Calculated properties

Compound	Method	Remark	Result
oxygen on a monolayer of Re on Pt(111) at +2% strain	r²SCAN (VASP)	-	oxygen adsorption energy (θ = 1/4 ML) -3.87 eV; adsorption energy of oxygen on increasing the coverage from 1/4 to 1/2 ML -3.56 eV
oxygen on Ru_ML/Au(111)	the mean of r²SCAN and BEEF-vdW	-	oxygen adsorption energy (θ = 1/4 ML) -3.98 eV; adsorption energy of oxygen on increasing the coverage from 1/4 to 1/2 ML -3.24 eV; incremental adsorption energy of O from 1/2 to 1 ML coverage -2.53 eV; ΔWF at 1/4 ML coverage -0.15 eV; ω_⊥ of adsorbed O at θ = 1/4 ML 348 cm-1; energy cost of switching the first and second atomic layers with O on the surface 1.1 eV per atom
Ir/Rh/Re(0001) surface (one Ir layer) with adsorbed oxygen	PET-MAD (a learned potential)	-	oxygen adsorption energy (θ = 1/4 ML) -3.26 eV; adsorption energy of oxygen on increasing the coverage from 1/4 to 1/2 ML -2.50 eV; incremental adsorption energy of O from 1/2 to 1 ML coverage -1.17 eV; ω_⊥ of adsorbed O at θ = 1/4 ML 490 cm-1
O/Ag(111) system at an applied strain of +2%	BEEF-vdW (VASP)	-	oxygen adsorption energy (θ = 1/4 ML) -0.284 eV; ΔWF at 1/4 ML coverage 1.21 eV
oxygen on a monolayer of V on Co on V(110) at -4.8% strain	PET-MAD (a learned potential)	-	oxygen adsorption energy (θ = 1/4 ML) -5.94 eV; adsorption energy of oxygen on increasing the coverage from 1/4 to 1/2 ML -5.26 eV; incremental adsorption energy of O from 1/2 to 1 ML coverage -4.20 eV; ω_⊥ of adsorbed O at θ = 1/4 ML 544 cm-1
O/Be(0001) system at an applied strain of -2.6%	the mean of r²SCAN and BEEF-vdW	the structure didn't stay intact	oxygen adsorption energy (θ = 1/4 ML) -3.74 eV; adsorption energy of oxygen on increasing the coverage from 1/4 to 1/2 ML -3.21 eV; incremental adsorption energy of O from 1/2 to 1 ML coverage -0.32 eV; ΔWF at 1/4 ML coverage 0.35 eV; energy cost of switching the first and second atomic layers with O on the surface 0.00 eV per atom
O/Rh(111) system at an applied strain of +3.5%	r²SCAN (VASP)	-	oxygen adsorption energy (θ = 1/4 ML) -2.13 eV; adsorption energy of oxygen on increasing the coverage from 1/4 to 1/2 ML -1.69 eV; incremental adsorption energy of O from 1/2 to 1 ML coverage -1.07 eV
oxygen on a monolayer of Cu on Cu on Ni(111) at +1.7% strain	BEEF-vdW (Quantum ESPRESSO)	-	oxygen adsorption energy (θ = 1/4 ML) -1.37 eV; ΔWF at 1/4 ML coverage 0.91 eV; ω_⊥ of adsorbed O at θ = 1/4 ML 443 cm-1
O/Ru(0001)	BEEF-vdW (Quantum ESPRESSO)	-	oxygen adsorption energy (θ = 1/4 ML) -2.74 eV; adsorption energy of oxygen on increasing the coverage from 1/4 to 1/2 ML -2.16 eV; incremental adsorption energy of O from 1/2 to 1 ML coverage -1.59 eV; ΔWF at 1/4 ML coverage 0.36 eV; ω_⊥ of adsorbed O at θ = 1/4 ML 472 cm-1
O/Th(111)	r²SCAN (VASP, free layers: 2, k points: 12, layers: 4, spin orbit: False)	-	oxygen adsorption energy (θ = 1/4 ML) -5.58 eV; adsorption energy of oxygen on increasing the coverage from 1/4 to 1/2 ML -5.53 eV; incremental adsorption energy of O from 1/2 to 1 ML coverage -5.54 eV; ΔWF at 1/4 ML coverage -0.04 eV; ω_⊥ of adsorbed O at θ = 1/4 ML 363 cm-1
adsorbed oxygen on a single-layer Mo skin on Pt(111) (slab strained by +7%)	r²SCAN (VASP, four layers)	-	oxygen adsorption energy (θ = 1/4 ML) -4.92 eV; adsorption energy of oxygen on increasing the coverage from 1/4 to 1/2 ML -4.72 eV; incremental adsorption energy of O from 1/2 to 1 ML coverage -4.10 eV
O/Mo(110)	HSE06 (VASP)	-	oxygen adsorption energy (θ = 1/4 ML) -4.19 eV; adsorption energy of oxygen on increasing the coverage from 1/4 to 1/2 ML -4.00 eV; incremental adsorption energy of O from 1/2 to 1 ML coverage -3.34 eV; ΔWF at 1/4 ML coverage 0.14 eV